DFT results

Nb2CN (R-3m) by r²SCAN -> ΔEf -0.91 eV per atom
Ca₄NiO₅ (No. 164) by r2SCAN+U -> ΔEf -2.73 eV per atom
Ta2OsIr (P4/mmm) by GGA-PBEsol -> ΔEf -0.38 eV per atom
Ge5C2F2 (Cmcm) by r2SCAN+rVV10 -> ΔEf -0.44 eV per atom
FeRuRhSn (No. 216) by r²SCAN -> ΔEf -0.25 eV per atom
SbSiSe4 (P-1), no spin by r2SCAN+rVV10 -> ΔEf -0.33 eV per atom
MgGaAt₅ (No. 12) by r2SCAN+rVV10 -> ΔEf -0.56 eV per atom
TiSnSi (No. 43) by r²SCAN -> ΔEf -0.23 eV per atom